DFT results

| Compound | Space group | Case | Theory | Remark | Result | lab value |
|---|---|---|---|---|---|---|
| Ir3NiSi8 | Pmmm | - | r²SCAN | - | calculated band gap 0.00 eV | - |
| TiAgGa2 | Fm-3m | - | GGA-PBE | - | bulk modulus 90 GPa | - |
| TiNbCu3 | I4mm | +0.75% shear strain between [110] and [001] | PET-OMat-S (machine-learned potential) | - | energy relative to the unstrained cell 0.183 meV/atom; shear stress 0.552 GPa | - |
| Al4SbAs3 | P-43m | +0.75% biaxial strain in the (001) plane | GGA-PBEsol | - | calculated band gap 0.62 eV | - |
| InB3N2P2 | P-6m2 | - | rVV10 | doubtful: it includes the strain energy of another functional's geometry | energy of formation 0.54 eV/atom | - |
| ordered In0.5Ga0.5N | Cm | -1% [010] uniaxial strain | GGA-PBEsol | - | longest distance from N to its first shell of neighbours 2.174 Å; mean transverse strain 0.269 % | - |
| PbSi5C6 | P3m1 | - | GLLB-SC | - | mean electron mass 0.42 m_e | - |
| MnCuCd2 | P4/mmm | -2.4% biaxial strain in the (001) plane | MACE-MPA-0 (machine-learned potential) | - | volume 17.0 Å³/atom | - |
| TiVC2 | Fd-3m | - | r²SCAN | - | density of states within about 0.4 eV of the Fermi level 0.394 states/eV per atom | - |
| anatase TiO2 | - | - | PBE+D3(BJ) | - | energy of formation -3.06 eV/atom | formation enthalpy = -939.7 kJ/mol (anatase, 298 K) |
| ordered Hf0.5Zr0.5SiO4 | I-4m2 | external pressure of 10 GPa | WC | - | volume 10.4 Å³/atom | - |
| HfGe4SiN8 | R3m | +1.6% biaxial strain parallel to (10-10) | HSE06@PBE | - | calculated smallest direct gap 2.836 eV | - |
| tetragonal CaTiO3 | - | (001) in-plane biaxial strain of +2.4%, no out-of-plane cell relaxation | r²SCAN | - | mean distance to the nearest neighbour 2.071 Å; shortest distance from Ti to its first shell of neighbours 1.949 Å; longest distance from Ti to its first shell of neighbours 1.988 Å | - |
| AuAg3In2 | P-6m2 | external pressure of 2 GPa | PET-OMAD-S (machine-learned potential) | - | volume 18.2 Å³/atom | - |
| wurtzite Si0.5Ge0.5 | - | - | r²SCAN | - | volume 21.4 Å³/atom | - |
| YSc2AlN4 | P2/m | - | WC | doubtful: it includes the strain energy of another functional's geometry | energy of formation -1.70 eV/atom | - |